DFT (LDA) predicts that cubic perovskite CsCaF3 [Pm-3m] has a lowest optical phonon at the zone centre (negative if imaginary) of 95.61 cm⁻¹. PET-OMat-S (machine-learned potential) predicts that magnesium silver sulfide (Mg3Ag2S4) [P-43m] has a lowest optical phonon at the zone centre (negative if imaginary) of 55.75 cm⁻¹. PET-OMAD-S (machine-learned potential) gives alpha-hafnium ((10-10) in-plane biaxial strain of +0.75%) a lowest optical phonon at the zone centre (negative if imaginary) of 74.24 cm⁻¹. MACE-MPA-0 (machine-learned potential) predicts that CuPt-ordered InGaAs2 [R3m] has a lowest optical phonon at the zone centre (negative if imaginary) of 48.72 cm⁻¹. DFT-PBE predicts that InTe (indium monotelluride) [I4/mcm] ((001) in-plane biaxial strain of +3%) has a lowest optical phonon at the zone centre (negative if imaginary) of -33.97 cm⁻¹. DFT-PBEsol gives HfVN2 [P-6m2] (+2.4% biaxial strain in the (0001) plane, other dimensions held) a lowest optical phonon at the zone centre (negative if imaginary) of 135.1 cm⁻¹. DFT-PBEsol predicts that NiSi2 (nickel disilicide) [Fm-3m] ([001] axis strained uniaxially by -2.4%) has a lowest optical phonon at the zone centre (negative if imaginary) of 309.8 cm⁻¹. DFT-r2SCAN predicts that AsB4P2Sb [Pmm2] ([001] axis strained uniaxially by +1%) has a lowest optical phonon at the zone centre (negative if imaginary) of 140.9 cm⁻¹. DFT-PBEsol gives Ga2AlAs3 [Imm2] (+2% biaxial strain in the (001) plane) a lowest optical phonon at the zone centre (negative if imaginary) of 76.43 cm⁻¹. CHGNet 0.3.0+D3(BJ) (machine-learned potential) gives 2H-tungsten diselenide ([11-20] axis strained uniaxially by +3%) a lowest optical phonon at the zone centre (negative if imaginary) of 16.06 cm⁻¹. DFT-PBE predicts that LaOs4Bi12 [Im-3] has a lowest optical phonon at the zone centre (negative if imaginary) of 20.32 cm⁻¹. PBE+D3(BJ) predicts that Bi2S2Se [P-3m1] has a lowest optical phonon at the zone centre (negative if imaginary) of -63.16 cm⁻¹. PET-OMat-S (machine-learned potential) gives barium calcium vanadium oxide (BaCaVO4) [I4mm] a lowest optical phonon at the zone centre (negative if imaginary) of -54.71 cm⁻¹. optB88-vdW gives tungsten molybdenum silicide (W2MoSi6) [C222] a lowest optical phonon at the zone centre (negative if imaginary) of 144.9 cm⁻¹. DFT-PBEsol gives CdHgSTe [R3m] (under 1.5 GPa pressure) a lowest optical phonon at the zone centre (negative if imaginary) of 20.46 cm⁻¹. SevenNet-0 (machine-learned potential) predicts that intermetallic WMoIrAg [Pmm2] (remark: doubtful: it relaxed to a cell whose proportions differ from the given one's by over 8%) has a lowest optical phonon at the zone centre (negative if imaginary) of 59.78 cm⁻¹.